Computed values

According to PBEsol, a neutral Co-on-Ir antisite (next to 8 Co and 4 Ir) in Co₅Ir₃ in I4/mmm (32 atoms/cell) has a density of states within about 0.4 eV of the Fermi level of 1.418 states/eV per atom, a spin polarisation near the Fermi level of -12.91 %, a net spin moment of the cell of 29.41 μB and a largest spin moment on one atom of 1.643 μB.

According to r2SCAN, Rb substituting for K in KRuO4 in I41/a (1 in 4) has a density of states within about 0.4 eV of the Fermi level of 0.408 states/eV per atom, a spin polarisation near the Fermi level of 82.65 %, a net spin moment of the cell of 4 μB and a largest spin moment on one atom of 0.445 μB.

According to PBEsol, ZnZrSc₂ in P4/mmm has a density of states within about 0.4 eV of the Fermi level of 1.016 states/eV per atom.

At the BEEF-vdW level, a neutral vacant Se site (site 3 of 4) in WTa₂Se₄Te₂ in P3m1 (36 atoms/cell) (remark: doubtful: the cells may differ in a second way, such as a distortion that only some of them made, so their differences needn't come from the stated change) shows a density of states within about 0.4 eV of the Fermi level of 0.459 states/eV per atom.

According to r2SCAN+SOC, Ga₃In₄Sr in P4/mmm has a density of states within about 0.4 eV of the Fermi level of 0.314 states/eV per atom.

According to r2SCAN+D3(BJ)-ATM, a Sn substitutional on Ta in Al₂ZnTa in P4/mmm (site fraction 1/8) has a density of states within about 0.4 eV of the Fermi level of 0.361 states/eV per atom.

At the r2SCAN level, Cu substituting for Au in Fe2RhAu in P4/mmm (1 in 8) shows a density of states within about 0.4 eV of the Fermi level of 0.633 states/eV per atom, a spin polarisation near the Fermi level of -60.54 %, a net spin moment of the cell of 57.73 μB and a largest spin moment on one atom of 3.272 μB.

According to LDA, PdTa₅ in P-1 has a density of states within about 0.4 eV of the Fermi level of 0.787 states/eV per atom.